With r2SCAN, we obtain for the hexagonal Gd1 P1 Pt1 (10-11) surface (P-6m2, No. 187) (P termination above Gd) a work function of 3.89 eV.